Simulation summary

ScAs (space group Pm-3m), on the lattice of ScSb
functional: mBEEF
density of states N(E) averaged over approximately EF ± 0.2 eV: 0.567 states/eV per atom

BaCd2Pd (space group Cmcm), on the lattice of BaMg2Pd
functional: DFT (LDA)
remark: doubtful: the k-mesh, or the interpolation on it, may be too coarse
density of states N(E) averaged over approximately EF ± 0.2 eV: 0.489 states/eV per atom